First-principles data

[r²SCAN] Rh4SnSb3 [Pm]: N(EF) = 0.42 per eV per atom
[r²SCAN] Ta5W3 [Cmmm]: N(EF) = 0.89 per eV per atom
[r²SCAN] Ti2Pd3In2 [R-3m]: N(EF) = 0.48 per eV per atom
[r²SCAN] Al2GaSc [P4/mmm]: N(EF) = 0.30 per eV per atom
[r²SCAN] Ca6Pd3Ag [P21/m]: N(EF) = 0.53 per eV per atom
[r²SCAN] InCuPd6 [P4/mmm]: N(EF) = 0.92 per eV per atom
[r²SCAN] Zn2Rh2Y [P4/mbm]: N(EF) = 0.24 per eV per atom
[r²SCAN] TmAlB4 [Pbam]: N(EF) = 0.12 per eV per atom